DFT results

Mg2PtSi (space group P63/mmc), (0001) surface, ending in Mg over PtSi by r²SCAN -> work function 2.08 eV
(100)-oriented InAu₂U surface (space group Fm3̄m, No. 225), top layer UIn, then 2 Au by r²SCAN -> work function 3.39 eV
Ir6Sn5B2 (space group P-62m), (11-20) surface, ending in half a plane of Sn over Sn2B2 by r²SCAN -> work function 4.63 eV
LaNiC2 (space group Amm2), (111) surface, ending in Ni over La by r²SCAN -> work function 2.58 eV